We ran PBE on In3P2As in I-4m2 and found that its incompressibility is 55 GPa. When Co3AlFe2 in P-3m1 is calculated with EAM (force field), the incompressibility is 163 GPa. We ran MACE-MPA-0 (machine-learned potential) on Sc3V3Tl2C2 in P-4m2 and found that its incompressibility is 106 GPa. When V4ON3 in Pm-3m is calculated with r2SCAN, the incompressibility is 320 GPa. When Mn3Zn2Al in P4/mmm is calculated with PBE, the incompressibility is 114 GPa. We ran MACE-MPA-0 (machine-learned potential) on Ta2V2C3N in Fmm2 and found that its incompressibility is 291 GPa. When ordered AgIn0.5Ga0.5Te2 in I-4 is calculated with PBEsol, the incompressibility is 47 GPa. We ran WC on diamond-cubic Ge in Fd-3m and found that its incompressibility is 68 GPa. As measured, it has a bulk modulus of 76 GPa (isotropic aggregate from single-crystal data). We ran LDA on Cu3AgO2 in R-3m and found that its incompressibility is 104 GPa. When Si3Ge3N8 in R-3m is calculated with MACE-MPA-0 (machine-learned potential), the incompressibility is 247 GPa. When MnNi2Pd3Ge3 in Amm2 is calculated with SevenNet-0 (machine-learned potential), the incompressibility is 115 GPa. When β-AlH3 is calculated with revPBE+D3(BJ), the incompressibility is 34 GPa. As measured, AlH3 (R-3c) has a bulk modulus of 47.9 GPa (298 K, DAC XRD compression). When ScGaO3 in C2/m is calculated with SevenNet-l3i5 (machine-learned potential), the incompressibility is 144 GPa. We ran PET-MAD-S 1.6 (machine-learned potential) on W2S3O3 in Fmmm and found that its incompressibility is 158 GPa. When ordered ZnSe0.25Te0.125S0.625 in Pm is calculated with PET-MAD-S 1.6 (machine-learned potential), the incompressibility is 67 GPa. We ran SevenNet-0 (machine-learned potential) on Y3AlIn2N6 in P3m1 and found that its incompressibility is 115 GPa.